Calculated properties

| formula | symmetry | system | functional | remark | isotropic ²⁷Al HFCC [MHz] | ²⁷Al dipolar hyperfine coupling b (A_∥ = a_iso + 2b) [MHz] |
|---|---|---|---|---|---|---|
| wurtzite AlN | P63mc | Ge on Al's site next to Zn on Al's site, charge +1, spin 1/2, about C1 symmetry, nucleus: Al with 4 N at 1.87 to 1.90 Å, 1.9 Å from the atom with the most spin, the lower in isotropic coupling's size of 2 such | HSE | the isotropic part lacks core polarization | -23.5 | 0.94 |